Simulation summary

Task: estimate the r2SCAN+rVV10 result for fcc Au(110) on perovskite YScO<sub>3</sub>(001).
Answer: shortest interfacial contact distance 2.17 Å and interface dipole 0.381 eV